First-principles data

With r²SCAN+rVV10, we obtain for SrLaBi (I4/mmm) a modulus of rigidity (G) of 24.5 GPa, a Young's modulus of 59.8 GPa, a Poisson's ratio (μ) of 0.22, a crystallographic density Dx of 6.68 g/cm³, a bulk modulus under hydrostatic loading of 35.1 GPa and an elastic anisotropy index Aᵁ of 0.12.
Calculations on PtSiS (Pca21) with r²SCAN yield a modulus of rigidity (G) of 90.7 GPa, a Young's modulus of 228 GPa, a Poisson's ratio (μ) of 0.26, a crystallographic density Dx of 8.64 g/cm³, a bulk modulus under hydrostatic loading of 156 GPa and an elastic anisotropy index Aᵁ of 0.35.
With r²SCAN, we obtain for Ca2Ir2Ge2C (C2/m) a modulus of rigidity (G) of 48.7 GPa, a Young's modulus of 123 GPa, a Poisson's ratio (μ) of 0.27, a crystallographic density Dx of 8.11 g/cm³, a bulk modulus under hydrostatic loading of 86.9 GPa and an elastic anisotropy index Aᵁ of 0.71.
Calculations on NiPd6Al2 (Fmmm) with r²SCAN yield a modulus of rigidity (G) of 58.1 GPa, a Young's modulus of 157 GPa, a Poisson's ratio (μ) of 0.35, a crystallographic density Dx of 9.86 g/cm³, a bulk modulus under hydrostatic loading of 171 GPa and an elastic anisotropy index Aᵁ of 1.3.